DFT results

With DFT-HSE06, we obtain for C14H8Br2S2 (C2/c) a computed VBM–CBM gap of 3.74 eV.

Calculations on PtAlRhO6 (P-31c) with DFT-HSE06 yield a computed VBM–CBM gap of 0.00 eV.

Calculations on KZnInBr4 (P21/m) with DFT-HSE06 yield a computed VBM–CBM gap of 3.99 eV.

Calculations on Y2SiCl2 (R-3m) with DFT-HSE06 yield a computed VBM–CBM gap of 0.33 eV.

With DFT-HSE06, we obtain for ordered MgSn0.5Ge0.5P2 (I-4) a computed VBM–CBM gap of 2.27 eV.

Calculations on K2MnGeTe4 (I-42m) with DFT-HSE06 yield a computed VBM–CBM gap of 1.21 eV.

With DFT-HSE06, we obtain for Sr2PdF6 (Cmce) a computed VBM–CBM gap of 3.94 eV.

With DFT-HSE06, we obtain for ordered ZrI2.5Cl0.5 (Amm2) a computed VBM–CBM gap of 0.72 eV.

Calculations on SrLu2F8 (C2/m) with DFT-HSE06 yield a computed VBM–CBM gap of 9.39 eV.

With DFT-HSE06, we obtain for NdO(NO3) (Pcca) (remark: 4f levels left out) a computed VBM–CBM gap of 4.48 eV.

With DFT-HSE06, we obtain for C12H10Cl2HgN2O4 (P-1) a computed VBM–CBM gap of 3.36 eV.

With r2SCAN+rVV10, we obtain for ordered Mg0.5Cd0.5Se (I-42d) a computed VBM–CBM gap of 2.11 eV.

Calculations on Heusler Ni2CuSn with DFT-r2SCAN yield a computed VBM–CBM gap of 0.00 eV.

With DFT-HSE06, we obtain for LaAg(SeO4)2 (P-1) a computed VBM–CBM gap of 4.28 eV.

With DFT-HSE06, we obtain for La2MnGaO6 (P2_1/c) a computed VBM–CBM gap of 2.45 eV.

With DFT-HSE06, we obtain for KCuInCl6 (C2) a computed VBM–CBM gap of 2.93 eV.

With DFT-r2SCAN, we obtain for Ni2Pd9Ag (P4/mmm) a computed VBM–CBM gap of 0.00 eV.

With DFT-HSE06, we obtain for KCO2N5 (P2_1/c) a computed VBM–CBM gap of 4.21 eV.

Calculations on Ba7BrClF12 (P-6) with DFT-HSE06 yield a computed VBM–CBM gap of 7.01 eV.

With DFT-HSE06, we obtain for BaZn2(BO3)2 (P2_12_12_1) a computed VBM–CBM gap of 5.21 eV.

Calculations on V3Rh (Immm) with DFT-r2SCAN yield a computed VBM–CBM gap of 0.00 eV. As measured, V3Rh (A15, Pm-3n) has a band gap of 0 eV (a metal, no gap).

Calculations on AlCrWO6 (P-31c) with DFT-HSE06 yield a computed VBM–CBM gap of 3.45 eV.

Calculations on Ba2PuNbO6 (C2/m) with DFT-HSE06 yield a computed VBM–CBM gap of 1.70 eV.

Calculations on MnTeS4 (P2/m) with DFT-HSE06 yield a computed VBM–CBM gap of 0.09 eV.

Calculations on Ce3Ti2N6 (I4/mmm) with DFT-HSE06 yield a computed VBM–CBM gap of 1.28 eV.

With DFT-HSE06, we obtain for ZnHfF6 (Fm-3m) a computed VBM–CBM gap of 8.64 eV.

With r2SCAN+rVV10, we obtain for Ca4CdTe5 (R-3m) a computed VBM–CBM gap of 1.66 eV.

With DFT-HSE06, we obtain for Cs3HgCd2F9 (P-3m1) a computed VBM–CBM gap of 4.09 eV.

With DFT-HSE06, we obtain for Sc2RuSnC (P4/mmm) a computed VBM–CBM gap of 0.00 eV.

With DFT-r2SCAN, we obtain for BiO2 (I4/m) a computed VBM–CBM gap of 0.00 eV. In experiments on BiO2 (monoclinic, C2/c), the optical gap is 2.0 eV (powder, UV-Vis diffuse reflectance).

Calculations on Ba2TmCu3O7 (Pmmm) with DFT-HSE06 (remark: 4f levels left out) yield a computed VBM–CBM gap of 0.00 eV.

With DFT-HSE06, we obtain for CoMnCr2Se6 (R3) a computed VBM–CBM gap of 0.00 eV.